| Compound | Symmetry | Case | Method | Result |
|---|---|---|---|---|
| cubic Cs2MnAlC6N6 | Fm-3m, no. 225 | - | r²SCAN+rVV10 | formation energy -0.46 eV per atom |
| triclinic CrMg3Li6Ge2O12 | P1, no. 1 | - | r²SCAN+U, with HSE06's ε∞ | largest coupling of a longitudinal thickness vibration 15.1 %; largest longitudinal piezoelectric voltage coefficient 180.7 mV m/N; largest harvesting figure e31,f²/ε 13.6 GPa; largest coupling of a shear thickness vibration 17.9 % |
| triclinic Mg2Ti3O8 (magnesium titanium oxide) | P-1, no. 2 | spin polarization neglected | PBE0 | formation energy -3.10 eV per atom |
| stage-1 LiC6 | - | - | r²SCAN+rVV10 | volume 8.3 Å³ per atom |
| hexagonal ZrCoBe intermetallic | P63/mmc, no. 194 | - | r²SCAN+rVV10 | formation energy -0.14 eV per atom |
| rhombohedral MgHfN2 (magnesium hafnium nitride) | R-3m, no. 166 | carriers: holes | PBEsol, with HSE06's band energies | holes' density-of-states mass on HSE06's bands 0.80 mₑ |
| rhombohedral LiPd2 intermetallic | R-3m, no. 166 | - | r2SCAN | calculated band gap 0.00 eV |
| hexagonal YNb3O6 (yttrium niobium oxide) | P6322, no. 182 | - | HSE06 | calculated band gap 2.20 eV |
| monoclinic Rb3ReO5 (rubidium rhenium oxide) | P21/c, no. 14 | - | r²SCAN0 | calculated least direct gap 5.26 eV; density 4.67 g/cm³ |
| K8Pr6Se3S12 | P2 | - | r²SCAN+rVV10 | shear modulus 24 GPa; Young's modulus 60 GPa |
| Cs3AlO3 | P21/c | (010) surface | r2SCAN | ionization energy 2.39 eV |
| PdO2 | P-3m1 | - | rev-vdW-DF2 | volume 11.5 Å³ per atom |